Calculated properties

C14 ZrAl2 (space group P63/mmc) was studied in r2SCAN meta-GGA, where its lattice constant a equals 5.275 Å, its c equals 8.739 Å, its crystallographic density D_x equals 4.579 g/cm^3, its nearest-neighbor distance averaged over all atoms equals 2.766 Å and its minimum interatomic distance equals 2.575 Å. In the lab, ZrAl2 (P63/mmc) shows a = 5.282, c = 8.748 Å (Zn2Mg type) and a density of 4.561 g/cm³ (X-ray density). WMoS4 (space group Pm) was studied in PBE+D3(BJ), where its lattice constant a equals 5.465 Å, its unit-cell edge length b equals 3.155 Å, its c equals 6.278 Å, its crystallographic density D_x equals 6.540 g/cm^3, its nearest-neighbor distance averaged over all atoms equals 2.402 Å and its cell angle beta (conventional cell) equals 106.9 °. Pb substituting for Al in CuAu-ordered InAlAs2 (space group P-4m2) (under +3% of biaxial strain in the (001) plane, 1 in 8) was studied in DFT (PBE), where its lattice constant a equals 4.328 Å, its c equals 5.873 Å, its avg. dopant–NN distance (4 neighbors) equals 2.830 Å and its atomic volume change ΔΩ/Ω_0 equals 1.861 %. Within DFT (PBEsol), GaAlO3 (space group No. 161) is found to have a lattice constant a of 4.890 Å, a c of 13.20 Å, a crystallographic density D_x of 5.273 g/cm^3, a nearest-neighbor distance averaged over all atoms of 1.885 Å and an average distance d_avg from Al to the 6 nearest atoms of 1.923 Å.